DFT results

[HSE06@PBE] In6TeSSe4, sheet, +3.2% uniaxial strain in its plane, at right angles to a shortest lattice vector, other dimensions held: computed band gap = 1.85 eV
[DFT (LDA)] RbVMnO6 (Imma): computed band gap = 0.00 eV